Within rev-vdW-DF2, the reaction Ru(C6H6)(chd)* + O* → Ru(cyclo[CH2CHCHCHCHCH])(C6H6)* + OH* on Ru(10-15) (chd: 1,3-cyclohexadiene) (remark: this method missed its lab check) is found to have an E_act vs. separately adsorbed reactants of 2.03 eV. Within rev-vdW-DF2, Al(CH3)3* + MoO2F2* → Al(CH3)3F* + MoO2F* on Mo(110) (remark: this method missed its lab check; only an estimate, as no saddle converged; further bonds break past the saddle) is found to have an E_act vs. separately adsorbed reactants of 0.47 eV.